cubic BaSrHfTiO6 in No. 216, external pressure of 20 GPa; r2SCAN+rVV10; calculated E_g^dir: 3.204 eV